{"compound": "Ga3NP2", "space_group": "I-4m2", "system": "(100) surface, 7.3 Å film", "method": "PBEsol", "absorbed-to-incident intensity ratio I_abs/I_0 at 589 nm (free-standing film) [%]": 2.601, "absorbed-to-incident intensity ratio I_abs/I_0 at 193 nm (free-standing film) [%]": 15.39}
{"compound": "hexagonal AgScSn(11-20) surface", "space_group": "P-6m2, hexagonal", "system": "4.7-Å-thick slab", "method": "PBEsol", "absorbed-to-incident intensity ratio I_abs/I_0 at 589 nm (free-standing film) [%]": 11.96, "absorbed-to-incident intensity ratio I_abs/I_0 at 193 nm (free-standing film) [%]": 4.316}
{"compound": "GaN", "system": "(110) slab, with a thickness of about 8 Å", "method": "PBEsol", "absorbed-to-incident intensity ratio I_abs/I_0 at 589 nm (free-standing film) [%]": 9.402, "absorbed-to-incident intensity ratio I_abs/I_0 at 193 nm (free-standing film) [%]": 23.19}
{"compound": "monoclinic ReS2Se2W", "space_group": "Cm, monoclinic", "system": "freestanding sheet, 2-layer slab", "method": "rev-vdW-DF2", "absorbed-to-incident intensity ratio I_abs/I_0 at 589 nm (free-standing film) [%]": 10.04, "absorbed-to-incident intensity ratio I_abs/I_0 at 193 nm (free-standing film) [%]": 24.78}
{"compound": "monoclinic MoSTe3W", "space_group": "P2_1/m, monoclinic", "system": "freestanding sheet, 2-layer slab", "method": "rev-vdW-DF2", "absorbed-to-incident intensity ratio I_abs/I_0 at 589 nm (free-standing film) [%]": 24.57, "absorbed-to-incident intensity ratio I_abs/I_0 at 193 nm (free-standing film) [%]": 15.38}
{"compound": "monoclinic MoS2Te2W", "space_group": "Pm, monoclinic", "system": "freestanding sheet, 2-layer slab", "method": "r²SCAN+D3(BJ)", "absorbed-to-incident intensity ratio I_abs/I_0 at 589 nm (free-standing film) [%]": 18.48, "absorbed-to-incident intensity ratio I_abs/I_0 at 193 nm (free-standing film) [%]": 23.87}
{"compound": "rhombohedral BSe", "space_group": "R-3m, rhombohedral", "system": "freestanding sheet, 1 monolayer", "method": "HSE12", "absorbed-to-incident intensity ratio I_abs/I_0 at 589 nm (free-standing film) [%]": 0.000, "absorbed-to-incident intensity ratio I_abs/I_0 at 193 nm (free-standing film) [%]": 16.90}
{"compound": "B1 CdO(001) surface", "system": "11.8-Å-thick slab", "method": "SOGGA", "absorbed-to-incident intensity ratio I_abs/I_0 at 589 nm (free-standing film) [%]": 6.038, "absorbed-to-incident intensity ratio I_abs/I_0 at 193 nm (free-standing film) [%]": 17.05}
{"compound": "monoclinic HfSSe", "space_group": "P2_1/m, monoclinic", "system": "freestanding sheet, 2-layer slab", "method": "r²SCAN+D3(BJ)", "absorbed-to-incident intensity ratio I_abs/I_0 at 589 nm (free-standing film) [%]": 9.315, "absorbed-to-incident intensity ratio I_abs/I_0 at 193 nm (free-standing film) [%]": 25.59}
{"compound": "AlB3N2P2", "space_group": "Cm", "system": "sheet, 2 layers", "method": "r²SCAN+D3(BJ)", "absorbed-to-incident intensity ratio I_abs/I_0 at 589 nm (free-standing film) [%]": 0.001, "absorbed-to-incident intensity ratio I_abs/I_0 at 193 nm (free-standing film) [%]": 24.18}
{"compound": "AuCuRb2Te2", "system": "(100) slab, roughly 8 angstroms thick, using the ordered phase's crystallographic axes, outermost rubidium atoms replaced by potassium", "method": "PBEsol", "remark": "doubtful", "absorbed-to-incident intensity ratio I_abs/I_0 at 589 nm (free-standing film) [%]": 2.022}
{"compound": "Mg2NF", "space_group": "I41/amd", "system": "(001) surface, 5.0 Å film", "method": "r2SCAN", "absorbed-to-incident intensity ratio I_abs/I_0 at 589 nm (free-standing film) [%]": 0.267, "absorbed-to-incident intensity ratio I_abs/I_0 at 193 nm (free-standing film) [%]": 6.680}
{"compound": "orthorhombic CaLiSb(001) surface", "space_group": "Pnma, orthorhombic", "system": "4.1-Å-thick slab", "method": "HSE12", "absorbed-to-incident intensity ratio I_abs/I_0 at 589 nm (free-standing film) [%]": 0.562, "absorbed-to-incident intensity ratio I_abs/I_0 at 193 nm (free-standing film) [%]": 8.186}